HSE06 run on HgCdBeSe3 [No. 156], on the lattice of BeCdHgS3 finished: calculated bandgap energy = 1.52 eV
HISS run on 2H-NiSrO3, -1.5% uniaxial strain along [1-100] finished: calculated bandgap energy = 3.70 eV
HSE06 run on ScNb3Co8 [R3m], on the lattice of ScZr3Co8 finished: calculated bandgap energy = 0.00 eV
HSE06 run on BiSnSbTe4 [No. 11], on the lattice of GeBiSbTe4 finished: calculated bandgap energy = 0.54 eV
optB88-vdW run on ZnHgSTe [No. 160] finished: calculated bandgap energy = 0.00 eV
PBEsol+DMFT run on AuRuF6 [No. 163] finished: calculated bandgap energy = 1.56 eV
HSE06 run on Bi2Se3O10 [C2/c] finished: calculated bandgap energy = 4.93 eV
vdW-DF-cx run on C4OS5 [No. 7], at 2 GPa finished: calculated bandgap energy = 1.39 eV
MGGAC run on LiSbO2 [No. 129] finished: calculated bandgap energy = 1.51 eV
r²SCAN run on NiMnPd6S8 [No. 10] finished: calculated bandgap energy = 0.00 eV
HSE06+D3(BJ) run on UO2Br [No. 63], +2.4% uniaxial strain along [100], other dimensions held finished: calculated bandgap energy = 2.38 eV
HSE06 run on MnS6F2 [No. 12], spins alternating (001) planes finished: calculated bandgap energy = 2.49 eV
rVV10 run on CBr2Se4 [No. 33] finished: calculated bandgap energy = 1.04 eV
HSE06 run on AlCr4Mo [No. 216], +1.5% uniaxial strain along [110] finished: calculated bandgap energy = 0.00 eV
HSE06 run on Mn3N [No. 187] finished: calculated bandgap energy = 0.00 eV
r²SCAN run on Ba3SrTaNbO9 [P3m1], +3% biaxial strain in the (0001) plane, other dimensions held finished: calculated bandgap energy = 3.41 eV
PBEsol run on Al8N2P4SbAs [No. 42], +3% uniaxial strain along [001] finished: calculated bandgap energy = 0.00 eV
HSE06 run on NdSH [No. 129] finished: calculated bandgap energy = 0.25 eV
HSE06+D3(BJ) run on C5H5BO4 [No. 14], +1.2% biaxial strain in the (001) plane finished: calculated bandgap energy = 3.73 eV
DD-r²SCANH run on C7H8Se [P21], at 2 GPa finished: calculated bandgap energy = 5.24 eV
PBEsol run on ZnPbSrSb2 [No. 36], on the lattice of SrSnZnSb2 finished: calculated bandgap energy = 0.00 eV
HSE06+D3(BJ) run on Pd3TeSSe4 [No. 156], +1.5% biaxial strain in the (0001) plane finished: calculated bandgap energy = 0.00 eV
MS0 run on FeNb4Zr2As2 [No. 38] finished: calculated bandgap energy = 0.00 eV
PBEsol run on B2 ZnY [Pm-3m] finished: calculated bandgap energy = 0.00 eV; vs lab value: band gap 0 eV (a metal, no gap)
TASK run on GeF2 [P4/nmm] finished: calculated bandgap energy = 4.85 eV
r²SCAN run on Zn6SnSiNF [F-43m] finished: calculated bandgap energy = 0.00 eV
HSE06 run on Ir2AlHf [No. 225] finished: calculated bandgap energy = 0.00 eV
vdW-DF-cx run on Al4MgSr [No. 191], on the lattice of SrMgGa4 finished: calculated bandgap energy = 0.00 eV
PBEsol run on Cu3Co3Fe2 [No. 115], +2% uniaxial strain along [110], other dimensions held finished: calculated bandgap energy = 0.00 eV
PBEsol run on In4CdP4S [No. 160] finished: calculated bandgap energy = 0.46 eV
r²SCAN run on In2SiO [I-42d] finished: calculated bandgap energy = 0.00 eV
HSE06 run on Y6Sc2CN [P4/mmm] finished: calculated bandgap energy = 0.00 eV